Calculated properties

compound & symmetry & case & theory & remark & result \\
\hline
(110)-oriented MgY$_{3}$Pd$_{2}$CuAl$_{2}$ surface & Amm2 & film thickness 7.5 Å & HSEsol & - & work function 3.3 eV \\
IrCo8 & I4/mmm & - & DFT-r2SCAN & - & elastic constant C13 173.2 GPa; elastic constant C33 273.5 GPa; elastic constant C44 157.9 GPa; largest spin moment on one atom 1.993 μB; Poisson's ratio (Hill average) 0.291; longitudinal speed of sound in a polycrystal 5.693 km/s \\
BaCaPd$_{10}$ & Pmmm & neutral native Ba interstitial (Ba$_{\mathrm{i}}$), 24-atom supercell, referenced to the pure elements & MACE-MPA-0 (machine-learned potential) & - & formation energy 1.7 eV \\
VSi$_{2}$O$_{6}$ & C2/c & - & DFT-HSE06 & doubtful: it includes the strain energy of another functional's geometry & formation energy -2.7 eV per atom \\
(11$\bar{2}$0)-oriented Zr$_{3}$Ta$_{2}$AlC$_{2}$ surface & P3m1 & film thickness 6.3 Å & DFT-HSE06 & - & work function 3.2 eV \\
LaPt$_{2}$PdSi$_{2}$ & C2/m & Au replacing Pt (AuPt), sublattice concentration 1/8 & MGGAC & - & density of states within about 0.4 eV of the Fermi level 0.447 states/eV per atom \\
CdCoOS & P4/nmm & (100) surface, 11.2 Å film & DFT-PBEsol & - & magnetic moment 0.5 μB per atom \\
TaP & I4$_{1}$md & Mn replacing Ta (MnTa), x_Mn = 25% & HISS & doubtful: the moment doesn't fit the electron count, so bands are partly filled on this k-mesh & calculated gap between filled and empty levels 0.000 eV; net spin moment of the cell 2.593 μB; largest spin moment on one atom 4.043 μB \\
TaPtCuZn & F$\bar{4}$3m & Fe replacing Pt (FePt), sublattice concentration 1/8 & DFT-r2SCAN & - & lattice constant a 6.140 Å; mean distance from the doped site to its 8 nearest neighbours 2.568 Å; change in volume per atom -1.242 % \\
Ga$_{7}$AlSe$_{5}$S$_{3}$ & P3m1 & neutral S-on-Se antisite defect (SSe) (site 5 of 5), calculated in a cell of 48 atoms & HSE06+D3(BJ) & - & calculated widest gap near the Fermi level 1.974 eV; calculated gap between filled and empty levels 1.974 eV \\
BaH$_{2}$TeO$_{2}$F$_{4}$ & Pmn2$_{1}$ & Sb replacing Te (SbTe), sublattice concentration 1/4 & DFT-PBEsol & - & net spin moment of the cell 1 μB; largest spin moment on one atom 0.188 μB \\
Fe$_{3}$Co$_{3}$Pt & I4mm & - & PBEsol+DMFT & - & largest lasting moment of a d shell in the paramagnet 2.269 μB; largest instantaneous moment of a d shell 2.592 μB \\
Cd2Zn2S3Te & R3m & (11-20) surface, 6.1 Å film & DFT-HSE06 & - & calculated smallest direct gap 2.690 eV \\
(10$\bar{1}$0)-oriented Y$_{3}$Pt$_{2}$AuZn$_{3}$ surface & P$\bar{6}$2m & film thickness 6.3 Å & DFT-HSE06 & - & calculated band gap 0.0 eV \\
In$_{6}$P$_{2}$As$_{3}$Sb & P3m1 & N replacing P (NP) (site 1 of 2), sublattice concentration 1/6 & DFT-r2SCAN & - & density of states within about 0.4 eV of the Fermi level 0.412 states/eV per atom \\
(110)-oriented cubic Cs$_{2}$NaAlF$_{6}$ surface & Fm$\bar{3}$m & film thickness 12.1 Å & DFT-HSE06 & - & calculated band gap 7.1 eV \\
RaMnTeO$_{6}$ & P312 & - & DFT-r2SCAN & - & lattice constant a 5.123 Å; lattice constant c 6.006 Å \\
(110)-oriented IrRhIn$_{2}$ surface & Fm$\bar{3}$m & film thickness 11.3 Å & DFT-r2SCAN & - & surface energy 1.2 J/m² \\
(100)-oriented ZrIn$_{3}$ surface & I4/mmm & film thickness 10.6 Å & DFT (LDA) & - & density of states within about 0.2 eV of the Fermi level 0.760 states/eV per atom \\
Y$_{4}$Se$_{3}$O$_{2}$ & C2/m & Te replacing Se (TeSe) (6-fold site), sublattice concentration 1/9 & SCAN+rVV10 & - & density of states within about 0.4 eV of the Fermi level 0.321 states/eV per atom \\
S & P3$_{2}$21 & substitutional Cd impurity (CdS) (site 1 of 2), x_Cd = 5.56% & r2SCAN+D3(BJ) & - & lattice constant a 7.484 Å; lattice constant c 4.404 Å; mean distance from the doped site to its 2 nearest neighbours 2.518 Å; change in volume per atom -0.957 % \\
Ta$_{4}$VMn$_{5}$ & P4/mmm & - & PET-OMat-S (machine-learned potential) & - & elastic constant C44 78.51 GPa; Poisson's ratio (Hill average) 0.302; longitudinal speed of sound in a polycrystal 5.386 km/s; transverse speed of sound in a polycrystal 2.866 km/s; elastic Debye temperature 396.5 K \\
Ca2Ag3Ga4Al & P-4m2 & neutral Ag vacancy (5-fold site), 30-atom cell & DFT-PBEsol & - & density of states within about 0.4 eV of the Fermi level 0.443 states/eV per atom \\
NiAlNO & P4/nmm & (101) surface, 15.6 Å film & DFT-PBEsol & - & surface energy 0.8 J/m² \\
Al$_{7}$As$_{2}$Sb$_{5}$ & Cm & neutral Al vacancy (VAl) (site 7 of 7), calculated in a cell of 42 atoms & AM05 & doubtful & net spin moment of the cell 0.339 μB; largest spin moment on one atom 0.048 μB \\
(110)-oriented MnFe$_{2}$Ni$_{3}$ surface & Amm2 & film thickness 3.7 Å & BLYP & doubtful: it includes the strain energy of another functional's geometry & surface energy 2.0 J/m² \\
(100)-oriented MgSnFeF$_{6}$ surface & C2 & film thickness 10.5 Å & DFT-HSE06 & - & calculated band gap 3.8 eV \\
Ti$_{6}$Rh$_{7}$Al$_{16}$ & Fm$\bar{3}$m & neutral Rh-on-Ti antisite defect (RhTi), calculated in a cell of 29 atoms & r2SCAN+rVV10 & - & density of states within about 0.4 eV of the Fermi level 0.437 states/eV per atom \\
HfPd6Zn5 & Cmmm & - & vdW-DF3-opt1 & - & density of states within about 0.4 eV of the Fermi level 0.340 states/eV per atom \\
Mg$_{8}$LaSb$_{6}$ & R$\bar{3}$ & - & WC & doubtful: it includes the strain energy of another functional's geometry & formation energy -0.5 eV per atom \\
Zr$_{3}$Cr$_{8}$Al & P3m1 & neutral Zr vacancy (VZr) (next to 12 Cr and 4 Zr), calculated in a cell of 36 atoms & DFT-r2SCAN & - & mean outward shift of the defect site's first shell of neighbours -0.001 Å; largest shift of a host atom 0.284 Å \\
Ni$_{5}$Sn & R32 & neutral Sn-on-Ni antisite defect (SnNi) (next to 10 Ni and 2 Sn), calculated in a cell of 24 atoms & BLYP & - & density of states within about 0.4 eV of the Fermi level 1.223 states/eV per atom; largest spin moment on one atom 0.006 μB \\